Simulation summary

formula; space group; case; method; remark; gallium-69 hyperfine parameter along the principal axis of weakest coupling [MHz]; intermediate-magnitude principal value of the ⁶⁹Ga hyperfine tensor [MHz]; largest-magnitude principal value of the ⁶⁹Ga hyperfine tensor [MHz]
wurtzite GaN; -; gold-on-gallium substitution (AuGa), charge 0, spin 1, about Cs symmetry, nucleus: Ga with 4 N at 1.93 to 1.95 Å, 3.34 Å from the atom with the most spin; HSE06; "the ground state is unsure; the isotropic part lacks core polarization"; -20.7; -22.6; -24.0
β-Ga2O3; C2/m; Ca on Ga's site, charge 0, spin 1/2, on the Ga site with 6 O at a mean 2.00 Å, about C1 symmetry, nucleus: Ga with 6 O at 1.94 to 2.08 Å, 4.41 Å from the atom with the most spin; HSE06; the isotropic part lacks core polarization; -6.98; -8.97; -9.23